formula  symmetry  theory  result
RuScK2O6  No. 38  MACE-MPA-0 (machine-learned potential)  G_VRH 23.29 GPa; polycrystalline Young's modulus (Hill) 59.27 GPa; ν_VRH 0.272; polycrystalline P-wave velocity 4.785 km s⁻¹; S-wave velocity of the polycrystalline material 2.677 km s⁻¹; θD from the mean sound velocity 349.5 K
MgSrSi  No. 62  DFT-r2SCAN  G_VRH 35.38 GPa; polycrystalline Young's modulus (Hill) 84.51 GPa; ν_VRH 0.194; polycrystalline P-wave velocity 5.521 km s⁻¹; S-wave velocity of the polycrystalline material 3.400 km s⁻¹